{"compound": "reduced-density amorphous InGaZnO4 (ρ = 5.24 g cm⁻³)", "system": "In atom (neighbours O at 2.16, 2.21, 2.30, 2.30 and 2.46 Å; nearest metal Zn at 3.11 Å; 2.21 Å from the defect) with the most spin in its sphere at an O vacancy (charge +1; the missing O was bonded to 1 In and 2 Zn; nearest metals Zn at 2.1 Å, Zn at 2.2 Å, In at 2.2 Å, Zn at 3.5 Å and In at 5.0 Å)", "method": "LAK on r2SCAN geometries", "remark": "a learned potential made the glass; this form is never the stable one in HSE06", "net s spin on the atom (in its PAW sphere) [electrons]": 0.131, "net p spin on the atom (in its PAW sphere) [electrons]": 0.059, "net d spin on the atom (in its PAW sphere) [electrons]": 0.001}